crystal, case, method, "distance from the Zr atom to its nearest neighbour, S (charge +2) [Å]", displacement of the Zr atom from the lattice site (charge +2) [Å]
galena (lead sulfide), zirconium at the lead position (Zr_Pb), DD-RSH-CAM, 2.58, 0.00